Computed values

Crystal & Space group & Case & Method & Result \\
\hline
PbSi7 & R3m & - & GFN1-xTB (tight binding) & N(E) within ~0.2 eV of E_F 0.231 states/eV per atom \\
La1 O3 Sc1 & P3m1, #156 & on the lattice of LaYO3 & SevenNet-l3i5 (machine-learned potential) & lowest optical phonon frequency at Γ (imaginary shown as negative) 103.3 1/cm \\
YSc3Al2N6 & Cm & - & rev-vdW-DF2 & calculated VBM–CBM gap 0.49 eV \\
Pd1 Pt2 & P-3m1, #164 & - & GGA-PBEsol & E_form -0.02 eV atom⁻¹ \\